Simulation summary

Within r2SCAN+rVV10 on rev-vdW-DF2 geometries, an ordered monolayer of the carboxylic acid C19H38O2 (R-COOH → RCOO* + ½ H2, R = octadecyl) on clean Ag(111) (3.97 molecules/nm², 2 per cell) (remark: this kind of calculation missed its lab check; such changes were mostly too negative) is found to have a coating-induced work function change of -0.11 eV.
Within HSE06 on r2SCAN geometries, a Zn atom (bonded to 3 O; to 4 O without the defect; 1.72 Å from the defect) at an O vacancy (charge 0; the missing O was bonded to 1 In and 3 Zn; nearest metals Zn at 1.7 Å, In at 1.9 Å, Zn at 2.1 Å, Zn at 2.4 Å and Zn at 3.2 Å) in amorphous In-Zn-O with In:Zn = 1:3 (remark: such values missed their lab check; a learned potential made the glass; it may ionize in a larger cell) is found to have a ⁶⁷Zn quadrupole coupling C_Q (eQV_zz/h) of 22.6 MHz.